formula & case & method & remark & log10(kd/s⁻¹) for desorption at 200 °C & log10(kd/s⁻¹) for desorption at 300 °C & log10(kd/s⁻¹) for desorption at 400 °C \\
\hline
Al(CH3CH(CH2)CH3)2(iPr-amd) adsorbed on Al/Cu-terminated η2-CuAl(001) (axes b < c < a) & iPr-amd: N,N'-diisopropylacetamidinate & detailed balance with unit sticking on rev-vdW-DF2 & this method missed its lab check on binding energies; some starts fell apart, so it may be short-lived & 7.7 & 10.2 & 11.9 \\
SiF2 adsorbed on Ir(100) & - & detailed balance with unit sticking on RPBE//rev-vdW-DF2 & the same calculation in rev-vdW-DF2 missed its lab check on binding energies & -12.6 & -7.5 & -3.9 \\
AlH2Cl on Al/Cu-terminated θ-CuAl2(101) & - & detailed balance with unit sticking on RPBE//rev-vdW-DF2 & the same calculation in rev-vdW-DF2 missed its lab check on binding energies & 6.5 & 8.2 & 9.4 \\
cyclic surface species cyclo[C(CH2CH3)CH2CH2CH2CH] on the mixed aluminum/ruthenium-terminated RuAl(110) face & - & detailed balance with unit sticking on r2SCAN+rVV10//rev-vdW-DF2 & the same calculation in rev-vdW-DF2 missed its lab check on binding energies; the slab's lower magnetic state isn't used & 1.2 & 4.2 & 6.3 \\
CH2CHCHCH2 adsorbed on Rh(100) & - & detailed balance with unit sticking on rev-vdW-DF2 & this method missed its lab check on binding energies & -10.7 & -5.7 & -2.3 \\
SiCl2F2 adsorbed on the Co/Si-terminated CoSi2(110) surface & - & detailed balance with unit sticking on optB88-vdW//rev-vdW-DF2 & the same calculation in rev-vdW-DF2 missed its lab check on binding energies & 11.9 & 12.6 & 13.0 \\
AlH3 on Al-terminated ZrAl3(110) with the ZrAl₃-type (D0₂₃) structure & - & detailed balance with unit sticking on r2SCAN+rVV10//rev-vdW-DF2 & the same calculation in rev-vdW-DF2 missed its lab check on binding energies & -8.8 & -4.4 & -1.4 \\
CH3Br adsorbate on a Mo/Si-terminated (110) slab of tetragonal MoSi2 & - & detailed balance with unit sticking on rev-vdW-DF2 & this method missed its lab check on binding energies & 6.9 & 8.3 & 9.2 \\